Calculated properties

With PBEsol, we obtain for NbCoPb (space group P-62m) an atomic volume of 16.7 Å³/atom. Calculations on TaTi2O6 (space group P312) with r2SCAN yield an atomic volume of 10.8 Å³/atom.